formula	functional	remark	result
tetragonal SmSF (001) deposited on cubic CsPbCl3 (100)	r2SCAN+rVV10 with HSE06 band edges	4f levels left out	band offset VBM(SmSF) − VBM(CsPbCl3) -0.499 eV; band offset CBM(SmSF) − CBM(CsPbCl3) -0.0131 eV
tetragonal Ba4Sb2O (001) deposited on cubic GaAs (100)	r2SCAN+rVV10 with HSE06 band edges	-	band offset VBM(Ba4Sb2O) − VBM(GaAs) 0.591 eV; band offset CBM(Ba4Sb2O) − CBM(GaAs) 0.241 eV
cubic BaO (100) deposited on cubic Cu3TaSe4 (100)	r2SCAN+rVV10 with HSE06 band edges	-	band offset VBM(BaO) − VBM(Cu3TaSe4) 0.0447 eV; band offset CBM(BaO) − CBM(Cu3TaSe4) 0.877 eV
orthorhombic AgCuS (110) deposited on cubic C (100), lattice match 2	r2SCAN+rVV10 with HSE06 band edges	-	band offset VBM(AgCuS) − VBM(C) 0.688 eV; band offset CBM(AgCuS) − CBM(C) -3.49 eV
orthorhombic AlInN2 (010) [wurtzite (10-10)] deposited on monoclinic ScAl3N4 (010) [wurtzite (11-20)]	r2SCAN+rVV10 with HSE06 band edges	-	band offset VBM(AlInN2) − VBM(ScAl3N4) 0.204 eV; band offset CBM(AlInN2) − CBM(ScAl3N4) -2.32 eV
rhombohedral SrCN2 (01-12) deposited on cubic InSb (110)	r2SCAN+rVV10 with HSE06 band edges	-	band offset VBM(SrCN2) − VBM(InSb) -1.27 eV; band offset CBM(SrCN2) − CBM(InSb) 3.05 eV
P-6m2 GaSe(0001) on I4/mmm BaO2(001)	r2SCAN+rVV10 with HSE06 band edges	-	band offset VBM(GaSe) − VBM(BaO2) 0.391 eV; band offset CBM(GaSe) − CBM(BaO2) -1.69 eV
R3m Ga3PO7(11-20) on Fm-3m ScN(100)	r2SCAN+rVV10 with HSE06 band edges	-	band offset VBM(Ga3PO7) − VBM(ScN) -2.80 eV; band offset CBM(Ga3PO7) − CBM(ScN) 1.75 eV
cubic CdSe (110) deposited on cubic Cu2O (110), lattice match 2	r2SCAN+rVV10 with HSE06 band edges	-	band offset VBM(CdSe) − VBM(Cu2O) -0.708 eV; band offset CBM(CdSe) − CBM(Cu2O) -1.27 eV
P3121 GeO2(10-10) on F-43m ZnS(110)	r2SCAN+rVV10 with HSE06 band edges	-	band offset VBM(GeO2) − VBM(ZnS) -2.21 eV; band offset CBM(GeO2) − CBM(ZnS) -0.184 eV
tetragonal BaTiO3 (110) deposited on tetragonal MnF2 (110), lattice match 2	r2SCAN+rVV10 with HSE06 band edges	-	band offset VBM(BaTiO3) − VBM(MnF2) -0.0838 eV; band offset CBM(BaTiO3) − CBM(MnF2) -1.62 eV
cubic ZnSe (110) deposited on tetragonal ThOTe (001)	r2SCAN+rVV10 with HSE06 band edges	-	band offset VBM(ZnSe) − VBM(ThOTe) -0.706 eV; band offset CBM(ZnSe) − CBM(ThOTe) 1.09 eV
rhombohedral Th3N4 (0001) deposited on cubic Ge (111)	r2SCAN+rVV10 with HSE06 band edges	-	band offset VBM(Th3N4) − VBM(Ge) -1.22 eV; band offset CBM(Th3N4) − CBM(Ge) 0.339 eV
monoclinic GdTaO4 (001) deposited on hexagonal WSe2 (0001)	r2SCAN+rVV10 with HSE06 band edges	4f levels left out	band offset VBM(GdTaO4) − VBM(WSe2) -3.19 eV; band offset CBM(GdTaO4) − CBM(WSe2) 0.999 eV
cubic Co3O4 (100) deposited on orthorhombic InGaN2 (100) [wurtzite (11-20)]	r2SCAN+rVV10 with HSE06 band edges	-	band offset VBM(Co3O4) − VBM(InGaN2) -0.363 eV; band offset CBM(Co3O4) − CBM(InGaN2) 1.24 eV
tetragonal HfSiO4 (110) deposited on monoclinic YTaO4 (010)	r2SCAN+rVV10 with HSE06 band edges	-	band offset VBM(HfSiO4) − VBM(YTaO4) -0.394 eV; band offset CBM(HfSiO4) − CBM(YTaO4) 1.26 eV